Calculated properties

Compound & Case & Theory & Remark & Result \\
\hline
amorphous 4:2:3 indium-gallium-zinc oxide & O atom (bonded to 1 In, 1 Ga and 1 Zn; 2.75 Å from the defect) at an O vacancy holding one H (charge -1; as H on metal; the missing O was bonded to 3 In and 1 Zn; nearest metals In at 1.9 Å, In at 2.2 Å, In at 2.2 Å, In at 2.4 Å and Zn at 2.9 Å) & HSE06 on r²SCAN geometries & such values missed their lab check; a learned potential made the glass; it may ionize in a larger cell; metals trap two of the electrons, and in HSE06 such forms are almost never as stable as charge +1 & ¹⁷O C_Q 5.06 MHz \\
amorphous InGaZnO₄ generated with a cooling rate of 270 K/ps & O atom (bonded to 2 In and 1 Ga; 3.45 Å from the defect) at interstitial H (charge -1; as a hydroxyl; nearest metals Ga at 2.4 Å, In at 2.5 Å, Zn at 2.5 Å, In at 2.8 Å and In at 2.8 Å) & r²SCAN & such values missed their lab check; a learned potential made the glass; metals trap two of the electrons, and in HSE06 such forms are almost never as stable as charge +1; includes a lasting rearrangement of the glass; the sign means little, as η is near 1 & ¹⁷O C_Q -3.07 MHz; electric field gradient asymmetry parameter 0.98 \\
amorphous 1:3:6 indium-gallium-zinc oxide & O atom (bonded to 2 Ga and 1 Zn at 1.84 to 1.94 Å), quenched structure 3, no defects & r²SCAN with semicore states & such values missed their lab check; a learned potential made the glass & ¹⁷O C_Q 5.59 MHz \\
amorphous 1:3:2 indium-gallium-zinc oxide & O atom (bonded to 1 In, 1 Ga and 1 Zn; 3.51 Å from the defect) at interstitial H (charge +1; as a hydroxyl; nearest metals Ga at 2.5 Å, Ga at 2.6 Å, In at 2.9 Å, In at 3.3 Å and Zn at 3.5 Å) & LAK on r²SCAN geometries & such values missed their lab check; a learned potential made the glass & ¹⁷O C_Q 4.30 MHz \\
amorphous 2:1:1 indium-gallium-zinc oxide & O atom (bonded to 1 In, 1 Ga and 1 Zn; 2.66 Å from the defect) at interstitial H (charge -1; as a hydroxyl; nearest metals Zn at 2.4 Å, Ga at 2.9 Å, In at 2.9 Å, In at 2.9 Å and In at 3.0 Å) & HSE06 on r²SCAN geometries & such values missed their lab check; a learned potential made the glass; it may ionize in a larger cell; metals trap two of the electrons, and in HSE06 such forms are almost never as stable as charge +1 & ¹⁷O C_Q 5.82 MHz \\
amorphous-phase In₂O₃ & O atom (bonded to 3 In; 3.81 Å from the defect) at an O vacancy holding one H (charge +1; as H on metal; the missing O was bonded to 4 In; nearest metals In at 2.0 Å, In at 2.5 Å, In at 2.6 Å, In at 3.0 Å and In at 3.7 Å) & HSE06 on r²SCAN geometries & such values missed their lab check; a learned potential made the glass & ¹⁷O C_Q 5.37 MHz \\
amorphous-phase Ga₂O₃ & O atom (neighbours Ga at 1.84 Å (which has 5 O), Ga at 1.85 Å (3 O), Ga at 1.90 Å (5 O); 2.99 Å from the defect) at interstitial H (charge -1; as H on metal; nearest metals Ga at 1.5 Å, Ga at 2.7 Å, Ga at 2.9 Å, Ga at 3.1 Å and Ga at 3.4 Å) & r²SCAN & such values missed their lab check; a learned potential made the glass; usually not the lowest form at this charge & ¹⁷O C_Q 4.44 MHz; electric field gradient asymmetry parameter 0.44 \\
amorphous 1:4:1 indium-gallium-zinc oxide & O atom (bonded to 1 In, 2 Ga and 1 Zn at 1.94 to 2.28 Å), quenched structure 2, no defects & HSE06 on r²SCAN geometries & such values missed their lab check; a learned potential made the glass & ¹⁷O C_Q 2.25 MHz \\